{"formula": "ZnDyCsSe3", "sg": "Cmcm, no. 63", "case": "at 600 K", "xc": "r2SCAN+rVV10", "phonon frequency at 50% of cumulative κ_lat (grain size 100 nm) [cm^-1]": 43, "phonon frequency at 90% of cumulative κ_lat (grain size 100 nm) [cm^-1]": 134}
{"formula": "lithium tellurate", "sg": "P4122, no. 91", "xc": "r2SCAN meta-GGA", "electron polaron coupling constant α": 2.20, "Eb (electron polaron) [meV]": 165, "polaronic electron mass [m_e]": 0.97, "dimensionless Fröhlich hole–phonon coupling constant": 7.70, "effective longitudinal optical phonon frequency [meV]": 73}